At the PBEsol level, tetragonal ordered Al0.5Ga0.5Sb [#115] shows a highest Gamma-point phonon wavenumber of the calculated cell of 325.8 cm-1 and an enthalpy of mixing ΔH_mix from the F-43m end members GaSb and AlSb of 4.151 meV per atom.

At the PET-OMAD-S (machine-learned potential) level, tetragonal Ag2CdIN [#123] shows a highest Gamma-point phonon wavenumber of the calculated cell of 496.1 cm-1.

At the PBEsol level, trigonal ordered Si0.25Ge0.75O2 [#143] shows a highest Gamma-point phonon wavenumber of the calculated cell of 1114 cm-1.

According to LDA, orthorhombic AuCuIn6Ni4 [#71] has a highest Gamma-point phonon wavenumber of the calculated cell of 246.3 cm-1 and an enthalpy of mixing ΔH_mix from the Cmmm end members Ni2AuIn3 and Ni2CuIn3 of 7.944 meV per atom.

At the PBEsol level, antiperovskite BiCa3N shows a highest Gamma-point phonon wavenumber of the calculated cell of 301.4 cm-1.

At the SevenNet-l3i5 (machine-learned potential) level, GeCSi2O8 [P3] shows a highest Gamma-point phonon wavenumber of the calculated cell of 1242 cm-1.

According to PET-OMat-S (machine-learned potential), orthorhombic Hf3P2SSe2 [#38] has a highest Gamma-point phonon wavenumber of the calculated cell of 368.8 cm-1.

According to SevenNet-l3i5 (machine-learned potential), tetragonal Ba2O6PbSn [#87] has a highest Gamma-point phonon wavenumber of the calculated cell of 623.4 cm-1.

At the MACE-MPA-0 (machine-learned potential) level, rhombohedral Cl6Cs2GaNa [#166] shows a highest Gamma-point phonon wavenumber of the calculated cell of 279.8 cm-1.

At the PBEsol level, a sheet of HfPtS4 shows a highest Gamma-point phonon wavenumber of the calculated cell of 338.0 cm-1.

According to bond-order (force field), cubic ordered CdTe0.75Se0.25 [#215] has a highest Gamma-point phonon wavenumber of the calculated cell of 204.4 cm-1 and an enthalpy of mixing ΔH_mix from the F-43m end members CdTe and CdSe of 9.449 meV per atom.

According to r2SCAN, TiSnGeSiO8 [P1] has a highest Gamma-point phonon wavenumber of the calculated cell of 1081 cm-1.